DFT results

Q: What does r2SCAN+rVV10 give for S/RuAl(110) with 12.0 S atoms nm⁻² adsorbed on the originally clean surface (A = 1.00 nm² per surface cell) (remark: a rebuilt layer, which a real surface needn't reach; from a provisional projection; r2SCAN+rVV10's magnetism here may be an artefact)?
A: The average ICOHP of the intact Al–Ru back bonds before surface modification (lifted surface Al bonded to 3 added S) is -2.08 eV and the ⟨ICOHP⟩ of intact Al–Ru back bonds after modification (lifted surface Al carrying 3 added S) is -1.80 eV.

Task: estimate the r2SCAN+rVV10 result for initially unpassivated ruthenium (0001) surface with bromine adsorbed to an areal density of 5.3 atoms/nm² (A = 0.76 nm² per surface cell) (remark: from a provisional projection).
Answer: initial-state average ICOHP of the back bonds to Ru left unbroken, for surface Ru that gains 1 added Br neighbors -1.57 eV and mean ICOHP of remaining ruthenium–ruthenium back bonds after the modification at surface Ru attached to 1 added Br -1.52 eV